{"formula": "GaAlNP", "sg": "No. 156", "case": "(11-20)-oriented surface, film thickness 7.0 Å", "xc": "DFT-HSE06", "ionization energy [eV]": 5.83}
{"formula": "SiO2", "sg": "No. 9", "case": "(010)-oriented surface, film thickness 4.4 Å", "experiment": "SiO2 (amorphous): ionisation energy = 9.4 eV", "xc": "DFT (LDA)", "ionization energy [eV]": 8.57}
{"formula": "HfSSe", "sg": "No. 10", "case": "2D slab, 2L", "xc": "HSE06@PBE", "ionization energy [eV]": 6.19}
{"formula": "ordered MoTe0.25Se0.25S1.5", "case": "2D slab", "xc": "DFT-PBEsol", "remark": "doubtful", "ionization energy [eV]": 5.39}